Simulation summary

Crystal; Symmetry; Method; Remark; ΔH_f [eV per atom]
TiNi4Au intermetallic; F-43m, No. 216; r2SCAN; -; -0.30
magnesium gallium tin nitride (MgGa2SnN4); I-42m, No. 121; LDA; -; -0.70
RuCuAl2; Cmmm; r2SCAN+rVV10; -; -0.56
YRhPtPd; Pmmm; mBEEF; -; -0.80
cadmium mercury zinc telluride (CdHg3ZnTe5); R3m, No. 160; AM05; -; -0.26
magnesium vanadium oxide (MgVO3); Cmcm, No. 63; r2SCAN+D3(BJ)-ATM; -; -2.81
zirconium zinc antimonide (ZrZnSb2); Amm2, No. 38; LDA; doubtful: it includes the strain energy of another functional's geometry; -0.40
ordered Sn0.5Si0.5P; Cm, No. 8; LDA; doubtful: it includes the strain energy of another functional's geometry; 0.00
Nb2CP2; C2/m, No. 12; rVV10; -; -0.45
sodium tin hydride (Na2SnH6); Fm-3m, No. 225; r2SCAN; -; 0.10
Cs3Au2I; Immm; vdW-DF3-opt1; -; -0.78
NaAgHgGeSSe3; P1, No. 1; PBEsol; -; -0.38
Mn4Fe2GeSi; P-4m2, No. 115; PET-OMat-S (machine-learned potential); -; -0.26
V6N; P-31m; HSE06; -; -0.32
tantalum niobium nitride (TaNbN); P4/nmm, No. 129; HSE06; -; -0.78
AgIn2Ga3S4Se4; P2; r2SCAN; -; -0.68
Rh2NiGe; P4/mmm; r2SCAN; -; -0.25
Zr5VC2N4; P-6m2; r2SCAN; -; -1.34
Sr2N2H; C2/c, No. 15; r2SCAN+D4; doubtful: it includes the strain energy of another functional's geometry; -0.72
ordered Rb0.25Li1.75O; P-43m, No. 215; RPA@r2SCAN; -; -1.61
BaLaBS4; C2/m, No. 12; SCAN; doubtful: it includes the strain energy of another functional's geometry; -1.86
MgCd2PbSSe3; Pm, No. 6; HSE06; -; -0.81
CdPb3S3Se; R3m, No. 160; PET-MAD-S 1.6 (machine-learned potential); -; -0.69
SrNiAuZn; R3m; LDA; -; -0.37
LaZrCo2Ge2; P-3m1; RPA@r2SCAN; -; -0.63
InGaAl2N3As; Pm, No. 6; PET-MAD-S 1.6 (machine-learned potential); -; -0.49
hafnium aluminum oxide (Hf2AlO); P6_3/mmc, No. 194; SCAN; doubtful: it includes the strain energy of another functional's geometry; -1.47
CaInAlF6; P312; LDA; -; -3.39
PdRh2; Immm; HSE06; doubtful: it includes the strain energy of another functional's geometry; 0.10
Na2HgSiSSe3; Cm, No. 8; PET-OMAD-S (machine-learned potential); -; -0.68
ZrIn2Zn intermetallic; I4/mmm, No. 139; SCAN+rVV10; -; -0.29
Ta2Nb4Mo5W; I4/mmm; r2SCAN; -; -0.14